First-principles data

formula, space group, system, functional, thermal expansion anisotropy (α_max − α_min along the cell axes) from 300 K to 1200 K in MD with a DFT-corrected potential [×10⁻⁶ K⁻¹]
Zr3N (zirconium nitride), Pnma, temperature: 1200, PET-MAD corrected by r²SCAN, 2.0